Calculated properties

Q: What does r2SCAN give for fresnoite (Ba2O8Si2Ti)?
A: The single-crystal elastic constant C11 is 197 GPa, the single-crystal elastic constant C12 is 94.9 GPa, the single-crystal elastic constant C13 is 50.1 GPa, the single-crystal elastic constant C33 is 99.5 GPa, the single-crystal elastic constant C44 is 26.0 GPa and the single-crystal elastic constant C66 is 71.5 GPa.
In the lab, it shows a C11 of 166 GPa (fresnoite, 298 K), a C12 of 36 GPa (fresnoite, 298 K, constant electric field), a C13 of 24 GPa (fresnoite, 298 K, constant electric field), a C33 of 83 GPa (fresnoite, 298 K, constant electric field), a C44 of 33 GPa (fresnoite, 298 K, constant electric field) and a C66 of 69.4 GPa (fresnoite, 298 K).

Q: What does r2SCAN+rVV10 give for monoclinic PdSe4Ti [P2/m]?
A: The single-crystal elastic constant C46 is 7.1 GPa.

Task: estimate the r2SCAN result for trigonal CsMo2O8Sc [P-3m1].
Answer: single-crystal elastic constant C11 85.8 GPa, single-crystal elastic constant C12 37.7 GPa, single-crystal elastic constant C13 12.8 GPa, single-crystal elastic constant C33 26.0 GPa, single-crystal elastic constant C44 16.7 GPa and single-crystal elastic constant C14 1.8 GPa

Task: estimate the r2SCAN result for orthorhombic AuGa2Pt [Pmc2_1].
Answer: single-crystal elastic constant C44 62.6 GPa, single-crystal elastic constant C55 66.0 GPa and single-crystal elastic constant C66 62.3 GPa

Q: What does r2SCAN give for AgMoSbO6 [P-31c]?
A: The single-crystal elastic constant C11 is 205 GPa, the single-crystal elastic constant C12 is 144 GPa, the single-crystal elastic constant C13 is 34.7 GPa, the single-crystal elastic constant C33 is 64.4 GPa, the single-crystal elastic constant C44 is 11.5 GPa and the single-crystal elastic constant C15 is 0.0 GPa.

Task: estimate the r2SCAN result for monoclinic Li6O7Zr2 [C2/c].
Answer: single-crystal elastic constant C46 -2.5 GPa

Q: What does r2SCAN+U give for triclinic BCoO3 [P-1]?
A: The single-crystal elastic constant C45 is 12.8 GPa, the single-crystal elastic constant C46 is -14.2 GPa and the single-crystal elastic constant C56 is -12.7 GPa.

Q: What does r2SCAN give for Sr2Ni2In3 [C2/m]?
A: The single-crystal elastic constant C11 is 77.0 GPa, the single-crystal elastic constant C12 is 36.3 GPa, the single-crystal elastic constant C13 is 26.8 GPa, the single-crystal elastic constant C22 is 97.6 GPa, the single-crystal elastic constant C23 is 56.7 GPa and the single-crystal elastic constant C33 is 101 GPa.

Q: What does r2SCAN give for triclinic EuKMo2O8 [P-1]?
A: The single-crystal elastic constant C24 is -5.4 GPa, the single-crystal elastic constant C25 is 4.3 GPa, the single-crystal elastic constant C26 is -1.0 GPa, the single-crystal elastic constant C34 is -2.9 GPa, the single-crystal elastic constant C35 is 5.9 GPa and the single-crystal elastic constant C36 is -4.1 GPa.

Q: What does r2SCAN give for hexagonal InPt2Tb [P6_3/mmc]?
A: The single-crystal elastic constant C11 is 198 GPa, the single-crystal elastic constant C12 is 132 GPa, the single-crystal elastic constant C13 is 96.4 GPa, the single-crystal elastic constant C33 is 183 GPa and the single-crystal elastic constant C44 is 46.8 GPa.

Q: What does r2SCAN give for rhombohedral MnO8Pd3 [R-3m]?
A: The single-crystal elastic constant C11 is 172 GPa, the single-crystal elastic constant C12 is 63.0 GPa, the single-crystal elastic constant C13 is 52.7 GPa, the single-crystal elastic constant C33 is 182 GPa, the single-crystal elastic constant C44 is 50.9 GPa and the single-crystal elastic constant C14 is 18.0 GPa.

Task: estimate the r2SCAN result for SrMg5In2 [Immm].
Answer: single-crystal elastic constant C44 11.0 GPa, single-crystal elastic constant C55 32.2 GPa and single-crystal elastic constant C66 29.2 GPa

Task: estimate the r2SCAN+rVV10 result for Cs5BrCl4 [I4/m].
Answer: single-crystal elastic constant C11 33.5 GPa, single-crystal elastic constant C12 9.4 GPa, single-crystal elastic constant C13 4.0 GPa, single-crystal elastic constant C33 38.7 GPa, single-crystal elastic constant C44 2.5 GPa and single-crystal elastic constant C66 7.9 GPa

Task: estimate the r2SCAN+rVV10 result for triclinic AgF12Rh2 [P-1].
Answer: single-crystal elastic constant C11 36.5 GPa, single-crystal elastic constant C12 12.0 GPa, single-crystal elastic constant C13 18.3 GPa, single-crystal elastic constant C22 40.4 GPa, single-crystal elastic constant C23 20.5 GPa and single-crystal elastic constant C33 43.4 GPa

Task: estimate the r2SCAN result for cubic O6RhSr2Ti [Fm-3m].
Answer: single-crystal elastic constant C11 344 GPa, single-crystal elastic constant C12 111 GPa and single-crystal elastic constant C44 94.8 GPa

Q: What does r2SCAN give for LaNiCu2 [R3m]?
A: The single-crystal elastic constant C11 is 151 GPa, the single-crystal elastic constant C12 is 72.2 GPa, the single-crystal elastic constant C13 is 55.8 GPa, the single-crystal elastic constant C33 is 132 GPa, the single-crystal elastic constant C44 is 16.5 GPa and the single-crystal elastic constant C14 is 5.2 GPa.

Task: estimate the r2SCAN result for tetragonal Si2Y2Zn [P4/mbm].
Answer: single-crystal elastic constant C11 110 GPa, single-crystal elastic constant C12 64.0 GPa, single-crystal elastic constant C13 69.0 GPa, single-crystal elastic constant C33 165 GPa, single-crystal elastic constant C44 92.3 GPa and single-crystal elastic constant C66 72.2 GPa

Task: estimate the r2SCAN result for orthorhombic Cr3Mo5 [Cmmm].
Answer: single-crystal elastic constant C44 158 GPa, single-crystal elastic constant C55 95.6 GPa and single-crystal elastic constant C66 97.3 GPa

Task: estimate the r2SCAN result for monoclinic H5KO8P2 [P2_1/c].
Answer: single-crystal elastic constant C44 8.2 GPa, single-crystal elastic constant C55 9.1 GPa, single-crystal elastic constant C66 10.1 GPa, single-crystal elastic constant C15 2.4 GPa, single-crystal elastic constant C25 1.3 GPa and single-crystal elastic constant C35 -5.9 GPa

Task: estimate the r2SCAN+U result for triclinic BaO18V13 [P-1].
Answer: single-crystal elastic constant C24 6.9 GPa, single-crystal elastic constant C25 15.5 GPa, single-crystal elastic constant C26 10.2 GPa, single-crystal elastic constant C34 -12.6 GPa, single-crystal elastic constant C35 -25.8 GPa and single-crystal elastic constant C36 -10.8 GPa

Q: What does r2SCAN+rVV10 give for triclinic C7H12N2O3 [P-1]?
A: The single-crystal elastic constant C11 is 22.6 GPa, the single-crystal elastic constant C12 is 10.5 GPa, the single-crystal elastic constant C13 is 9.5 GPa, the single-crystal elastic constant C22 is 23.2 GPa, the single-crystal elastic constant C23 is 12.5 GPa and the single-crystal elastic constant C33 is 23.9 GPa.

Q: What does r2SCAN give for HoCd3 [Cmcm]?
A: The single-crystal elastic constant C11 is 74.7 GPa, the single-crystal elastic constant C12 is 57.0 GPa, the single-crystal elastic constant C13 is 52.8 GPa, the single-crystal elastic constant C22 is 102 GPa, the single-crystal elastic constant C23 is 32.9 GPa and the single-crystal elastic constant C33 is 127 GPa.

Q: What does r2SCAN give for monoclinic BaP3 [C2/m]?
A: The single-crystal elastic constant C11 is 96.1 GPa, the single-crystal elastic constant C12 is 33.5 GPa, the single-crystal elastic constant C13 is 35.6 GPa, the single-crystal elastic constant C22 is 89.8 GPa, the single-crystal elastic constant C23 is 23.4 GPa and the single-crystal elastic constant C33 is 59.7 GPa.

Task: estimate the r2SCAN+rVV10 result for monoclinic C7H12O2 [P2_1].
Answer: single-crystal elastic constant C11 22.1 GPa, single-crystal elastic constant C12 7.8 GPa, single-crystal elastic constant C13 5.1 GPa, single-crystal elastic constant C22 15.7 GPa, single-crystal elastic constant C23 6.8 GPa and single-crystal elastic constant C33 29.2 GPa